Computed values

compound  symmetry  theory  result
Li2CaNpSe4  P2/m  r²SCAN  valence-band separation E_v1 − E_v2 within the VBM spin channel 0.00 eV
Sn2O(PO4)2  Pnma  r²SCAN  O 2p orbital occupancy per atom 5.0; barycentre of the filled part of the O 2p band referenced to the valence band edge E_v -2.88 eV
TlSnBr5  C2/c  r2SCAN+rVV10  electric field gradient V_zz at Tl -7.73 ×10²¹ V/m²; EFG asymmetry parameter η at the Tl site 0.56; electric field gradient V_zz at Sn 15.3 ×10²¹ V/m²; EFG asymmetry parameter η at the Sn site 0.36
BaCa2PtO5  Immm  r²SCAN  G 72.4 GPa; elastic modulus 183 GPa; lateral contraction ratio ν 0.27; calculated density 6.46 g/cm^3; bulk modulus (K) 129 GPa; A^U 0.91